Simulation summary

We ran HSE06 on cobalt substituting for indium (Co_In) in ordered In0.25Al0.75P (P-43m) (alloy with ordered site occupancies) and found that its dNN(Co–P) at q = +1 is 2.33 Å, its displacement of Co from the lattice site in charge state +1 is 0.02 Å, its dNN(Co–P) at q = 0 is 2.35 Å, its displacement of Co from the lattice site in charge state 0 is 0.01 Å, its dNN(Co–P) at q = -1 is 2.35 Å and its displacement of Co from the lattice site in charge state -1 is 0.01 Å.